Calculated properties

r2SCAN+rVV10 gives Rb$_{2}$BiInTe$_{4}$ (I-42m) a volume of 37.2 Å³ per atom.
r2SCAN meta-GGA predicts that Ba7PtAu4 (Cm) has a volume of 39.6 Å³ per atom.
r2SCAN meta-GGA gives elpasolite Cs$_{2}$KAlF$_{6}$ (Fm-3m) a mean Bader charge (Cs) of 0.92 e, a mean Bader charge (K) of 0.89 e, a mean Bader charge (Al) of 2.63 e and a mean Bader charge (F) of -0.89 e.
r2SCAN meta-GGA predicts that Cu$_{2}$NiTe$_{4}$ (Imma) has a states at the Fermi level per eV per atom of its element (Cu 3d) of 0.27, a states at the Fermi level per eV per atom of its element (Ni 3d) of 0.65, a states at the Fermi level per eV per atom of its element (Te 5s) of 0.026 and a states at the Fermi level per eV per atom of its element (Te 5p) of 0.74.
r2SCAN+rVV10 predicts that NaCd$_{2}$InTe$_{4}$ (I-42m) has a mean electron effective mass of 0.15 electron masses.
r2SCAN meta-GGA predicts that La$_{2}$Pt$_{3}$Ga$_{4}$Al (P-4m2) has a width of hyperbolic range of 0.00 eV and a mean interband ε2 from 800 to 2500 nm of 32.
r2SCAN + spin-orbit coupling predicts that Cs$_{4}$SrHg$_{3}$F$_{12}$ (Im-3m) has a valence spin splitting of 0.00 meV, a valence spin splitting coefficient α of 0.00 eV Å, a conduction spin splitting of 0.00 meV and a conduction spin splitting coefficient α of 0.00 eV Å.
r2SCAN meta-GGA predicts that ZnP$_{3}$O$_{9}$ (Cc) has a states at the Fermi level of 0.27 per eV per atom.
r2SCAN meta-GGA predicts that CaSc$_{2}$AlO (P4/mmm) has a quadrupole coupling size (Sc) of 14.4 MHz, a highest NQR line (Sc) of 2.77 MHz, a field gradient Vzz (Al) of 0.49 ×10²¹ V/m², a field gradient's asymmetry (Al) of 0.00, a quadrupole coupling size (Al) of 1.75 MHz and a highest NQR line (Al) of 0.525 MHz.
r2SCAN meta-GGA gives NiAsSe (P2$_{1}$/c) a states at the Fermi level per eV per atom of its element (Ni 3d) of 0.77, a states at the Fermi level per eV per atom of its element (As 4s) of 0.094, a states at the Fermi level per eV per atom of its element (As 4p) of 0.30 and a states at the Fermi level per eV per atom of its element (Se 4p) of 0.35.
r2SCAN+U gives TiVF$_{6}$ (R-3) a mean Bader charge (Ti) of 2.53 e, a mean Bader charge (V) of 1.81 e and a mean Bader charge (F) of -0.72 e.
r2SCAN meta-GGA predicts that ordered BaMg$_{1.5}$Zn$_{0.5}$ (R-3m) has a quadrupole coupling size (Mg) of 1.81 MHz, a highest NQR line (Mg) of 0.526 MHz, a field gradient Vzz (Zn) of 0.54 ×10²¹ V/m², a field gradient's asymmetry (Zn) of 0.00, a quadrupole coupling size (Zn) of 1.58 MHz and a highest NQR line (Zn) of 0.474 MHz.
r2SCAN meta-GGA predicts that NiCu2Zn5 (I4/mmm) has an interband ε2 (0.5 eV) of 63, an interband ε2 (0.75 eV) of 18, an interband ε2 (1 eV) of 8.8, an interband ε2 (1.25 eV) of 7.1, an interband ε2 (1.5 eV) of 7.2 and an interband ε2 (2 eV) of 15.
r2SCAN meta-GGA predicts that Ba$_{3}$Cu$_{2}$ (P-3m1) has a mean interband ε2 from 800 to 2500 nm of 25.
r2SCAN meta-GGA predicts that SrHgF$_{6}$ (R-3m) has a mean electron effective mass of 5.70 electron masses.
r2SCAN meta-GGA predicts that PaMnFeP$_{2}$ (I-4m2) has a calculated band gap of 0.00 eV.